DFT results

Crystal  Case  Theory  Remark  net growth per cycle (GPC) of Mo at 400 °C [atoms/nm²]
thermal-mode ALD Mo on Mo(110) (precursor: Mo(C6H6)2, co-reactant: HCHO)  doses: 10 Pa for 2 s then 100 Pa for 10 s, with 5 s purges  a mean-field microkinetic model on r2SCAN+rVV10//rev-vdW-DF2 (worse than guessing on published processes)  this model missed its lab check; the model has no sink for the precursor's carbon, so any that stays limits growth; saturation is unsure, as dense layers rebuild the surface; no growth of Mo, with solid C favoured; that may be false, as this functional puts deposition too far uphill; may be a numerical spike  0.00